Calculated properties

Formula & Space group & System & Functional & Remark & Result \\
\hline
monoclinic TlSi$_3$P$_2$ & C2/m & - & r2SCAN+rVV10 & - & density 4.46 g/cm3; cohesive energy 4.07 eV per atom \\
monoclinic MgVO$_2$ & P2/m & - & HSE06 & - & calculated electronic band gap 3.14 eV \\
orthorhombic Pd$_4$PtIn$_2$Al & Pbam & - & r2SCAN+rVV10 & - & calculated electronic band gap 0.00 eV \\
Ti2TaN3 & C2/m & - & r2SCAN & - & bulk modulus B 310 GPa \\
tetragonal Li$_2$CdSnSe$_4$ & I$\bar{4}$2m & (0 0 1) surface & r2SCAN+rVV10 & may be polar & γ$_{surf}$ 1.02 J/m² \\
tetragonal La$_2$Sn & I4/mmm & - & r2SCAN+rVV10 & - & net magnetization 0.00 μB per atom \\
orthorhombic Cs$_3$KW$_2$S$_8$ & Pbcn & - & HSE06+D3 & - & formation energy per atom -1.07 eV per atom \\
LiMg3NiO5 & Cm & neutral O vacancy, O-rich & r2SCAN+U & - & ΔE$_f$ 2.63 eV \\
orthorhombic CuTcO$_4$ & Pbcn & (0 1 0) surface & r2SCAN+U+rVV10 & - & ionization potential 6.00 eV \\
orthorhombic TiGeTe$_4$ & Cmc2$_1$ & - & r2SCAN+rVV10 & - & formation energy per atom -0.43 eV per atom \\
K4Nb20WO55 & P4/m & - & r2SCAN & - & average volume per atom 16.9 Å3/atom \\
rhombohedral As$_2$S$_9$ & R$\bar{3}$c & - & r2SCAN+rVV10 & - & net magnetization 0.00 μB per atom \\
tetragonal La$_{15}$Pt$_{44}$B$_{16}$ & I4mm & - & r2SCAN & - & net magnetization 0.00 μB per atom \\
HgZnO2 & R-3m & - & r2SCAN & - & formation energy per atom -0.96 eV per atom \\
monoclinic KMgAl$_3$TiSi$_2$O$_{12}$ & C2 & - & HSE06 & - & calculated electronic band gap 5.12 eV \\
triclinic Re$_{23}$OsAl$_{24}$Si$_{24}$H & P1 & no spin & r2SCAN & - & average volume per atom 13.4 Å3/atom \\